DFT results

rev-vdW-DF2 predicts that SiCl$_2$OC(CH$_3$)(CHC(CH$_3$)(O)) on the Co/Si-terminated CoSi$_2$(110) surface has a longest C-O bond length in the adsorbate of 1.50 Å, an O–Si bond distance in the adsorbate of 1.80 Å and a Si–Cl bond distance in the adsorbate of 2.10 Å.